Computed values

crystal	space group	functional	result
K2UZrO6	Fm-3m	r2SCAN shifted to the HSE06 gap	energy at which direct absorption first reaches 10 per micrometre 4.52 eV; optical absorption coefficient for vertical transitions at a wavelength of 589 nm 0.00 per μm; photovoltaic efficiency limit of a 0.5 μm film from direct optical transitions 0.0 %
Li10B14O25Br2	F23	r2SCAN shifted to the HSE06 gap	energy at which direct absorption first reaches 10 per micrometre 9.36 eV; optical absorption coefficient for vertical transitions at a wavelength of 589 nm 0.00 per μm; photovoltaic efficiency limit of a 0.5 μm film from direct optical transitions 0.0 %
strontium aluminum niobate	#225	r2SCAN shifted to the HSE06 gap	energy at which direct absorption first reaches 10 per micrometre 5.21 eV; optical absorption coefficient for vertical transitions at a wavelength of 589 nm 0.00 per μm; photovoltaic efficiency limit of a 0.5 μm film from direct optical transitions 0.0 %
NpInRb2O6	#225	r2SCAN shifted to the HSE06 gap	energy at which direct absorption first reaches 10 per micrometre 3.78 eV; optical absorption coefficient for vertical transitions at a wavelength of 589 nm 0.00 per μm; photovoltaic efficiency limit of a 0.5 μm film from direct optical transitions 1.7 %
Sm2Ti2O7	Fd-3m	r2SCAN shifted to the HSE06 gap	energy at which direct absorption first reaches 10 per micrometre 4.73 eV; optical absorption coefficient for vertical transitions at a wavelength of 589 nm 0.00 per μm; photovoltaic efficiency limit of a 0.5 μm film from direct optical transitions 0.0 %
Hf(BH4)4	P-43m	r2SCAN+rVV10 shifted to the HSE06 gap	energy at which direct absorption first reaches 10 per micrometre 7.25 eV; optical absorption coefficient for vertical transitions at a wavelength of 589 nm 0.00 per μm; photovoltaic efficiency limit of a 0.5 μm film from direct optical transitions 0.0 %
elpasolite GdLiCs2Br6	-	r2SCAN+rVV10 shifted to the HSE06 gap	energy at which direct absorption first reaches 10 per micrometre 6.29 eV; optical absorption coefficient for vertical transitions at a wavelength of 589 nm 0.00 per μm; photovoltaic efficiency limit of a 0.5 μm film from direct optical transitions 0.0 %
Sr3CdRhO6	R-3c	r2SCAN shifted to the HSE06 gap	energy at which direct absorption first reaches 10 per micrometre 1.63 eV; photovoltaic efficiency limit of a 0.5 μm film from direct optical transitions 22.1 %
Li3NbO4	I-43m	r2SCAN shifted to the HSE06 gap	energy at which direct absorption first reaches 10 per micrometre 5.87 eV; optical absorption coefficient for vertical transitions at a wavelength of 589 nm 0.00 per μm; photovoltaic efficiency limit of a 0.5 μm film from direct optical transitions 0.0 %
Ba2GdAmO6	Fm-3m	r2SCAN shifted to the HSE06 gap	energy at which direct absorption first reaches 10 per micrometre 4.22 eV; optical absorption coefficient for vertical transitions at a wavelength of 589 nm 0.00 per μm; photovoltaic efficiency limit of a 0.5 μm film from direct optical transitions 1.0 %
lithium sodalite (Al3Li4Si3O12Cl)	-	r2SCAN shifted to the HSE06 gap	energy at which direct absorption first reaches 10 per micrometre 8.18 eV; optical absorption coefficient for vertical transitions at a wavelength of 589 nm 0.00 per μm; photovoltaic efficiency limit of a 0.5 μm film from direct optical transitions 0.0 %
K2AtBr5	#2	r2SCAN shifted to the HSE06 gap+SOC	energy at which direct absorption first reaches 10 per micrometre 2.01 eV; photovoltaic efficiency limit of a 0.5 μm film from direct optical transitions 18.8 %
SnMgRb2F6	#225	r2SCAN shifted to the HSE06 gap	energy at which direct absorption first reaches 10 per micrometre 5.63 eV; optical absorption coefficient for vertical transitions at a wavelength of 589 nm 0.00 per μm; photovoltaic efficiency limit of a 0.5 μm film from direct optical transitions 0.0 %
pyrochlore In2Mn2O7	-	r2SCAN+U shifted to the HSE06 gap	energy at which direct absorption first reaches 10 per micrometre 3.30 eV; optical absorption coefficient for vertical transitions at a wavelength of 589 nm 0.00 per μm; photovoltaic efficiency limit of a 0.5 μm film from direct optical transitions 2.2 %
cubic cesium cadmium chloride	#221	r2SCAN+rVV10 shifted to the HSE06 gap	energy at which direct absorption first reaches 10 per micrometre 5.90 eV; optical absorption coefficient for vertical transitions at a wavelength of 589 nm 0.00 per μm; photovoltaic efficiency limit of a 0.5 μm film from direct optical transitions 0.1 %
MnZnCs2Cl6	#225	r2SCAN+U+rVV10 shifted to the HSE06 gap	energy at which direct absorption first reaches 10 per micrometre 4.95 eV; optical absorption coefficient for vertical transitions at a wavelength of 589 nm 0.00 per μm; photovoltaic efficiency limit of a 0.5 μm film from direct optical transitions 0.0 %